Calculated properties

Q: What does r2SCAN meta-GGA give for InZrMg₂ [P4/mmm, #123]?
A: The Zr 4d partial density of states at the Fermi level per eV per Zr atom is 1.38, the In 5s partial density of states at the Fermi level per eV per In atom is 0.004 and the In 5p partial density of states at the Fermi level per eV per In atom is 0.19.

Q: What does r2SCAN meta-GGA give for Cd₂Tb [P6/mmm, #191]?
A: The Tb 5d partial density of states at the Fermi level per eV per Tb atom is 1.25 and the Cd 4d partial density of states at the Fermi level per eV per Cd atom is 0.014.

Task: estimate the r2SCAN meta-GGA result for Sc3Ni2Al7 [R-3m].
Answer: Sc 3d partial density of states at the Fermi level per eV per Sc atom 0.95, Ni 3d partial density of states at the Fermi level per eV per Ni atom 0.35 and Al 3p partial density of states at the Fermi level per eV per Al atom 0.23

Task: estimate the r2SCAN+U result for Pu₃O₅N [C2/c, #15].
Answer: Pu 6d partial density of states at the Fermi level per eV per Pu atom 0.003, Pu 5f partial density of states at the Fermi level per eV per Pu atom 0.057, N 2p partial density of states at the Fermi level per eV per N atom 0.054 and O 2p partial density of states at the Fermi level per eV per O atom 0.006

Q: What does r2SCAN meta-GGA give for InAuPd₆ [P6̄m2, #187]?
A: The Pd 4d partial density of states at the Fermi level per eV per Pd atom is 1.23, the Au 5d partial density of states at the Fermi level per eV per Au atom is 0.21, the In 5s partial density of states at the Fermi level per eV per In atom is 0.11 and the In 5p partial density of states at the Fermi level per eV per In atom is 0.35.

Q: What does r2SCAN+U+rVV10 give for MnAgKBr₅ [C2/c, #15]?
A: The Ag 4d partial density of states at the Fermi level per eV per Ag atom is 0.16, the Mn 3d partial density of states at the Fermi level per eV per Mn atom is 0.059 and the Br 4p partial density of states at the Fermi level per eV per Br atom is 0.13.

Task: estimate the r2SCAN+rVV10 result for Pd₂La₃Sb₄ [C2/m, #12].
Answer: La 5d partial density of states at the Fermi level per eV per La atom 0.30, La 4f partial density of states at the Fermi level per eV per La atom 0.078, Pd 4d partial density of states at the Fermi level per eV per Pd atom 0.18, Sb 5s partial density of states at the Fermi level per eV per Sb atom 0.015 and Sb 5p partial density of states at the Fermi level per eV per Sb atom 0.30

Q: What does r2SCAN meta-GGA give for PtPd₄FeP [P4/mmm, #123]?
A: The Fe 3d partial density of states at the Fermi level per eV per Fe atom is 0.63, the Pd 4d partial density of states at the Fermi level per eV per Pd atom is 0.12, the Pt 5d partial density of states at the Fermi level per eV per Pt atom is 0.21 and the P 3p partial density of states at the Fermi level per eV per P atom is 0.18.

Task: estimate the r2SCAN meta-GGA result for Zr4GaC3 [P63/mmc].
Answer: Zr 4d partial density of states at the Fermi level per eV per Zr atom 0.26, Ga 4s partial density of states at the Fermi level per eV per Ga atom 0.022, Ga 4p partial density of states at the Fermi level per eV per Ga atom 0.19 and C 2p partial density of states at the Fermi level per eV per C atom 0.037

Task: estimate the r2SCAN meta-GGA result for AuNi₂Ta [I4̄m2, #119].
Answer: Ta 5d partial density of states at the Fermi level per eV per Ta atom 1.27, Ni 3d partial density of states at the Fermi level per eV per Ni atom 0.46 and Au 5d partial density of states at the Fermi level per eV per Au atom 0.12

Q: What does r2SCAN meta-GGA give for YFe2Si2 [I4/mmm]?
A: The Y 4d partial density of states at the Fermi level per eV per Y atom is 0.32, the Fe 3d partial density of states at the Fermi level per eV per Fe atom is 0.31 and the Si 3p partial density of states at the Fermi level per eV per Si atom is 0.14.

Q: What does r2SCAN meta-GGA give for La2RhIr4Ge3 [P-4m2]?
A: The La 5d partial density of states at the Fermi level per eV per La atom is 0.39, the La 4f partial density of states at the Fermi level per eV per La atom is 0.058, the Rh 4d partial density of states at the Fermi level per eV per Rh atom is 1.06, the Ir 5d partial density of states at the Fermi level per eV per Ir atom is 0.33, the Ge 4s partial density of states at the Fermi level per eV per Ge atom is 0.062 and the Ge 4p partial density of states at the Fermi level per eV per Ge atom is 0.22.